DFT results

Q: What does harmonic transition-state theory on optB88-vdW//rev-vdW-DF2 give for the reaction CH2C(O)CHNCH* + O* → CH2C(O)CHNC* + OH* on Cu(111) (remark: the same calculation in rev-vdW-DF2 missed its lab check on barriers)?
A: The log10(kf/s⁻¹) at 200 °C, per site at unit coverages is 10.6, the log10(kf/s⁻¹) at 300 °C, per site at unit coverages is 11.0, the log10(kf/s⁻¹) at 400 °C, per site at unit coverages is 11.3 and the log10 of the reverse reaction rate per site in s⁻¹ at unit coverages and 300 °C is 7.0.

Task: estimate the harmonic transition-state theory on rev-vdW-DF2 result for acac* → CH3C(O)CC(CH3)O* + H* on the Ir(111) surface (acac: acetylacetonate) (remark: this method missed its lab check on barriers).
Answer: log10 of the rate constant of the forward reaction in s⁻¹ at 200 °C 9.4, log10 of the rate constant of the forward reaction in s⁻¹ at 300 °C 10.2, log10 of the rate constant of the forward reaction in s⁻¹ at 400 °C 10.7 and log10 of the reverse reaction rate per site in s⁻¹ at unit coverages and 300 °C 5.1

Q: What does harmonic transition-state theory on rev-vdW-DF2 give for the surface reaction CH2NC(CH3)NCH2* → CH2NC(CH3)NCH* + H* on the Ni-terminated δ-Ni2Si(100) surface (axes b < a < c) (remark: this method missed its lab check on barriers)?
A: The log10 of the rate constant of the forward reaction in s⁻¹ at 200 °C is 5.2, the log10 of the rate constant of the forward reaction in s⁻¹ at 300 °C is 6.6, the log10 of the rate constant of the forward reaction in s⁻¹ at 400 °C is 7.6 and the log10 of the reverse reaction rate per site in s⁻¹ at unit coverages and 300 °C is 9.2.

Task: estimate the harmonic transition-state theory on optB88-vdW//rev-vdW-DF2 result for dissociation of adsorbed cyclo[CCCH2CHCHCCH2CH] into cyclo[CCCH2CHCHCCHCH]* and H* on Rh(111) (remark: the same calculation in rev-vdW-DF2 missed its lab check on barriers).
Answer: log10 of the rate constant of the forward reaction in s⁻¹ at 200 °C 7.6, log10 of the rate constant of the forward reaction in s⁻¹ at 300 °C 8.6, log10 of the rate constant of the forward reaction in s⁻¹ at 400 °C 9.3 and log10 of the reverse reaction rate per site in s⁻¹ at unit coverages and 300 °C 5.6

Q: What does harmonic transition-state theory on RPBE//rev-vdW-DF2 give for the reaction SiH3OC(CH3)(CHC(CH3)(O))* → SiH2OC(CH3)(CHC(CH3)(O))* + H* on Si-terminated MnP-type RhSi(011) (axes b < a < c) (remark: a lower, chelated state may have been missed; the saddle is mainly another motion than the bond's breaking)?
A: The log10 of the rate constant of the forward reaction in s⁻¹ at 200 °C is 12.4, the log10 of the rate constant of the forward reaction in s⁻¹ at 300 °C is 12.4 and the log10 of the rate constant of the forward reaction in s⁻¹ at 400 °C is 12.5.

Q: What does harmonic transition-state theory on optB88-vdW//rev-vdW-DF2 give for the loss of one F atom from adsorbed WOF2 to the W(110) surface, leaving WOF* and F* (remark: the same calculation in rev-vdW-DF2 missed its lab check on barriers)?
A: The log10 of the rate constant of the forward reaction in s⁻¹ at 200 °C is 11.0, the log10 of the rate constant of the forward reaction in s⁻¹ at 300 °C is 11.4, the log10 of the rate constant of the forward reaction in s⁻¹ at 400 °C is 11.6, the log10 of the reverse reaction rate per site in s⁻¹ at unit coverages and 300 °C is 8.5 and the log10 γ at 300 °C, γ = reaction probability per gas-surface collision is 0.0.

Task: estimate the harmonic transition-state theory on r²SCAN+rVV10//rev-vdW-DF2 result for the reaction Al(C2H5)(Cp)* → Al(C2H5)* + (Cp)* on Al-terminated Al3Ta(110) (remark: the same calculation in rev-vdW-DF2 missed its lab check on barriers; the saddle has no imaginary mode on a rigid slab).
Answer: log10 of the rate constant of the forward reaction in s⁻¹ at 200 °C 9.4, log10 of the rate constant of the forward reaction in s⁻¹ at 300 °C 9.9, log10 of the rate constant of the forward reaction in s⁻¹ at 400 °C 10.3 and log10 of the reverse reaction rate per site in s⁻¹ at unit coverages and 300 °C 10.8

Task: estimate the harmonic transition-state theory on rev-vdW-DF2 result for the reaction SiH3OC(CH3)(CHC(CH3)(O))* → acac* + SiH3* on Mo(111) (acac: acetylacetonate) (remark: this method missed its lab check on barriers; a lower, chelated state may have been missed; it probably has a faster way to split; only an estimate, as no saddle converged).
Answer: log10 of the rate constant of the forward reaction in s⁻¹ at 200 °C 12.1, log10 of the rate constant of the forward reaction in s⁻¹ at 300 °C 12.2 and log10 of the rate constant of the forward reaction in s⁻¹ at 400 °C 12.3

Task: estimate the harmonic transition-state theory on RPBE//rev-vdW-DF2 result for the reaction CH3C(O)2CHC(CH)O* + O* → CH3C(O)2CC(CH)O* + OH* on Ru(10-15).
Answer: log10(kf/s⁻¹) at 200 °C, per site at unit coverages -6.1, log10(kf/s⁻¹) at 300 °C, per site at unit coverages -2.7, log10(kf/s⁻¹) at 400 °C, per site at unit coverages -0.3 and log10 of the reverse reaction rate per site in s⁻¹ at unit coverages and 300 °C -1.7

Q: What does harmonic transition-state theory on r²SCAN+rVV10//rev-vdW-DF2 give for the reaction Mo((CH3)3CN)2(N(CH3)2)2* → Mo((CH3)3CN)2(N(CH3)2)* + N(CH3)2* on Si-terminated hexagonal MoSi2(10-11) (remark: the same calculation in rev-vdW-DF2 missed its lab check on barriers)?
A: The log10 of the rate constant of the forward reaction in s⁻¹ at 200 °C is 12.2, the log10 of the rate constant of the forward reaction in s⁻¹ at 300 °C is 12.4, the log10 of the rate constant of the forward reaction in s⁻¹ at 400 °C is 12.5, the log10 of the reverse reaction rate per site in s⁻¹ at unit coverages and 300 °C is -5.1 and the log10 γ at 300 °C, γ = reaction probability per gas-surface collision is 0.0.

Task: estimate the harmonic transition-state theory on r²SCAN+rVV10//rev-vdW-DF2 result for the reaction Ni(Cp)* → Ni(cyclo[CCHCHCHCH])* + H* on Al/Ni-terminated NiAl(110) precovered with 3.2 I per nm² (surface cell area 0.94 nm²) (remark: the same calculation in rev-vdW-DF2 missed its lab check on clean surfaces' barriers; the barrier may be too high, as the path starts above the reactants' lowest state).
Answer: log10 of the rate constant of the forward reaction in s⁻¹ at 200 °C -7.0, log10 of the rate constant of the forward reaction in s⁻¹ at 300 °C -3.6, log10 of the rate constant of the forward reaction in s⁻¹ at 400 °C -1.1 and log10 of the reverse reaction rate per site in s⁻¹ at unit coverages and 300 °C 3.8

Q: What does harmonic transition-state theory on RPBE//rev-vdW-DF2 give for the reaction cyclo[C(CHCH2)CHCHCHCH]* → cyclo[C(CHCH2)CCHCHCH]* + H* on Si-terminated IrSi(011) (axes b < a < c)?
A: The log10 of the rate constant of the forward reaction in s⁻¹ at 200 °C is 3.8, the log10 of the rate constant of the forward reaction in s⁻¹ at 300 °C is 5.5, the log10 of the rate constant of the forward reaction in s⁻¹ at 400 °C is 6.8 and the log10 of the reverse reaction rate per site in s⁻¹ at unit coverages and 300 °C is 6.0.